DFT (r2SCAN) predicts that Ca6Mg(CO3)7 [R-3] (temperature: 300) has a lattice thermal conductivity along c at 300 K by the Boltzmann equation in r2SCAN of 1.55 W/(m K).
DFT (r2SCAN) gives Zn2MgO3 [Imm2, #44] (temperature: 300) a lattice thermal conductivity along c at 300 K by the Boltzmann equation in r2SCAN of 33.18 W/(m K).
DFT (r2SCAN) gives AlInCd2Cs2Te6 [C2/c, #15] (temperature: 300) a lattice thermal conductivity along c at 300 K by the Boltzmann equation in r2SCAN of 0.19 W/(m K).
r²SCAN+rVV10 gives Cs4GeSe4 [P-43n, #218] (temperature: 300) a lattice thermal conductivity along c at 300 K by the Boltzmann equation in r2SCAN of 0.42 W/(m K).
DFT (r2SCAN) predicts that AlNa2K3Ge2S8 [P1, #1] (temperature: 300) has a lattice thermal conductivity along c at 300 K by the Boltzmann equation in r2SCAN of 0.63 W/(m K).
DFT (r2SCAN) predicts that Bi3La3Li6Te4O24 [I4132, #214] (temperature: 300) has a lattice thermal conductivity along c at 300 K by the Boltzmann equation in r2SCAN of 0.93 W/(m K).
DFT (r2SCAN) predicts that SrSi4O9 [P-6c2, #188] (temperature: 300) has a lattice thermal conductivity along c at 300 K by the Boltzmann equation in r2SCAN of 6.31 W/(m K).
DFT (r2SCAN) predicts that Rb2BaPb2UO9 [P-3c1] (temperature: 300) has a lattice thermal conductivity along c at 300 K by the Boltzmann equation in r2SCAN of 3.08 W/(m K).
r²SCAN+rVV10 predicts that Ga2CdGeAs4 [I-42m, #121] (temperature: 300) has a lattice thermal conductivity along c at 300 K by the Boltzmann equation in r2SCAN of 12.13 W/(m K).
DFT (r2SCAN) predicts that Al4Mg3Ca3C4O4 [R-3m, #166] (temperature: 300, grain: 20) has a lattice thermal conductivity along c at 300 K by the Boltzmann equation in r2SCAN of 5.45 W/(m K).
DFT (r2SCAN) gives AlSiCN [P3m1] (temperature: 300) a lattice thermal conductivity along c at 300 K by the Boltzmann equation in r2SCAN of 234.46 W/(m K).
r²SCAN+rVV10 gives Zr6Hf5PtS24 [P-31m, #162] (temperature: 300) a lattice thermal conductivity along c at 300 K by the Boltzmann equation in r2SCAN of 1.88 W/(m K).